compound & space group & theory & plasma frequency along the a axis [eV] & c-axis plasma frequency [eV] \\
\hline
LaRh$_{6}$Ge$_{4}$ & P$\bar{6}$m2 & DFT (r2SCAN) & 2.9 & 3.6 \\